First-principles data

At the r²SCAN level, neutral hydrogen in an interstitial position (H_i) in GaCuLa in #157 (pure-element reservoirs, 27-atom supercell) shows an E_f of -0.48 eV.
At the LDA level, a Zn2MgSrGe2(11-20) slab in #164 (4.3 Å thick layer) (remark: doubtful: it includes the strain energy of another functional's geometry) shows a surface energy γ of 0.98 J m-2.